## monoclinic GeSi2O6 in C2/c
r2SCAN results
rigidity modulus: 25 GPa
Young modulus: 57 GPa